PBEsol gives a Pb-for-Sr substitution in orthorhombic SrH2O2 (Pnma, orthorhombic) (1 of 8 replaced) a substitution energy of 4.27 eV.
r²SCAN gives the (110) surface of CaSc4Pd5 (P4/mmm) (7.0 Å film) a computed band gap of 0.00 eV.